Simulation summary

Q: What does hybrid DFT (HSE06) give for interstitial N in MgO (Fm-3m) (charge -1)?
A: The minimum nitrogen–oxygen separation r$_{min}$ is 1.44 Å, the radial force constant of the shortest N–O pair is 31.7 eV/Å², the separation between the nitrogen atom and each of its 2 nearest magnesium atoms is 1.90 Å, the k$_{stretch}$(N–Mg) for the 2 nearest Mg atoms is 13.1 eV/Å², the distance between N and its 3rd closest Mg neighbor is 2.01 Å and the N–Mg stretching force constant for the 3rd nearest Mg atom is 7.5 eV/Å².

Q: What does hybrid DFT (HSE06) give for a nitrogen dopant on an oxygen site in α-aluminium oxide (net charge +5, off-centre N in the optimised geometry, akin to an interstitial with an adjacent vacancy)?
A: The distance r(N–O) to the 2 nearest O atoms adjacent to N or to its site before relaxation is 1.26 Å, the N–O bond-stretching force constant k (2 closest O among the neighbours of N and of its original site) is 44.3 eV/Å², the distance r(N–Al) to the 2 nearest Al atoms adjacent to N or to its site before relaxation is 2.87 Å, the N–Al bond-stretching force constant k (2 closest Al among the neighbours of N and of its original site) is 0.6 eV/Å², the d(N–Al) for the 3rd–4th closest Al atoms among the neighbours of N and of its original site is 3.06 Å and the k$_{stretch}$(N–Al) for the 3rd–4th closest Al to N among those adjacent to it or to its initial site is 0.7 eV/Å².

Q: What does DFT (r2SCAN) give for a nitrogen dopant on an oxygen site in β-gallia (C2/m, #12) (+1 charged defect at the triply coordinated O position with two Ga neighbors on tetrahedral sites, N shifts off-site during optimization)?
A: The closest N···O contact distance among O atoms adjacent to N or to its site before relaxation is 1.56 Å, the longitudinal spring constant between nitrogen and its nearest oxygen atom among the neighbors of its relaxed and initial positions is 8.7 eV/Å², the distance r(N–Ga) to the 2 nearest Ga atoms adjacent to N or to its site before relaxation is 1.96 Å, the N–Ga bond-stretching force constant k (2 closest Ga among the neighbours of N and of its original site) is 9.0 eV/Å², the interatomic distance from N to its 3rd nearest Ga among the neighbours of N and of its original site is 2.05 Å and the N–Ga stretching force constant for the 3rd nearest Ga among the neighbors of N and of its initial site is 5.5 eV/Å².

Task: estimate the hybrid DFT (HSE06) result for N on O's site in monoclinic ZrO2 (P21/c) (threefold O site, charge -1).
Answer: minimum nitrogen–oxygen separation r$_{min}$ 2.60 Å, radial force constant of the shortest N–O pair 5.1 eV/Å², interatomic distance r_N–O (2nd nearest O) 2.64 Å and k$_{stretch}$(N–O) for the 2nd closest O atom to N 5.3 eV/Å²